DFT results

trigonal YAlGeTe (P-3m1); DFT-r2SCAN; phonon-limited resistivity at 300 K along the best direction in r2SCAN 107.25 μΩ cm; ratio of the highest to the lowest resistivity by direction in r2SCAN 2.53; phonon-limited resistivity at 77 K by Ziman's formula in r2SCAN 21.36 μΩ cm; rise of the phonon-limited resistivity with temperature at 300 K in r2SCAN 0.368 % per K; Drude lifetime of the electrons at 300 K in r2SCAN 15.4 fs; plasma energy in r2SCAN 1.54 eV
tetragonal BaSrSc6Ti2Os6Sb2 (P4mm); DFT-r2SCAN; phonon-limited resistivity at 300 K along the best direction in r2SCAN 20.76 μΩ cm; ratio of the highest to the lowest resistivity by direction in r2SCAN 22.16; phonon-limited resistivity at 77 K by Ziman's formula in r2SCAN 4.76 μΩ cm; rise of the phonon-limited resistivity with temperature at 300 K in r2SCAN 0.366 % per K; Drude lifetime of the electrons at 300 K in r2SCAN 16.9 fs; plasma energy in r2SCAN 3.08 eV
YZrAs2 (R-3m); DFT-r2SCAN; phonon-limited resistivity at 300 K along the best direction in r2SCAN 26.52 μΩ cm; ratio of the highest to the lowest resistivity by direction in r2SCAN 1.04; phonon-limited resistivity at 77 K by Ziman's formula in r2SCAN 4.16 μΩ cm; rise of the phonon-limited resistivity with temperature at 300 K in r2SCAN 0.361 % per K; Drude lifetime of the electrons at 300 K in r2SCAN 8.3 fs; plasma energy in r2SCAN 4.69 eV
hexagonal LaRh (P63/mmc); DFT-r2SCAN; phonon-limited resistivity at 300 K along the best direction in r2SCAN 21.42 μΩ cm; ratio of the highest to the lowest resistivity by direction in r2SCAN 1.17; phonon-limited resistivity at 77 K by Ziman's formula in r2SCAN 4.82 μΩ cm; rise of the phonon-limited resistivity with temperature at 300 K in r2SCAN 0.342 % per K; Drude lifetime of the electrons at 300 K in r2SCAN 22.3 fs; plasma energy in r2SCAN 3.12 eV
YRu2Si2 (I4/mmm); DFT-r2SCAN; phonon-limited resistivity at 300 K along the best direction in r2SCAN 11.23 μΩ cm; ratio of the highest to the lowest resistivity by direction in r2SCAN 1.67; phonon-limited resistivity at 77 K by Ziman's formula in r2SCAN 2.05 μΩ cm; rise of the phonon-limited resistivity with temperature at 300 K in r2SCAN 0.383 % per K; Drude lifetime of the electrons at 300 K in r2SCAN 14.6 fs; plasma energy in r2SCAN 4.68 eV
orthorhombic Lu2Hf3 (Cmcm); DFT-r2SCAN; phonon-limited resistivity at 300 K along the best direction in r2SCAN 82.44 μΩ cm; ratio of the highest to the lowest resistivity by direction in r2SCAN 1.15; phonon-limited resistivity at 77 K by Ziman's formula in r2SCAN 18.42 μΩ cm; rise of the phonon-limited resistivity with temperature at 300 K in r2SCAN 0.344 % per K; Drude lifetime of the electrons at 300 K in r2SCAN 8.5 fs; plasma energy in r2SCAN 2.55 eV
rhombohedral MgTi4C3N2 (R-3m); DFT-r2SCAN; phonon-limited resistivity at 300 K along the best direction in r2SCAN 14.24 μΩ cm; ratio of the highest to the lowest resistivity by direction in r2SCAN 7.74; phonon-limited resistivity at 77 K by Ziman's formula in r2SCAN 0.83 μΩ cm; rise of the phonon-limited resistivity with temperature at 300 K in r2SCAN 0.524 % per K; Drude lifetime of the electrons at 300 K in r2SCAN 20.2 fs; plasma energy in r2SCAN 3.47 eV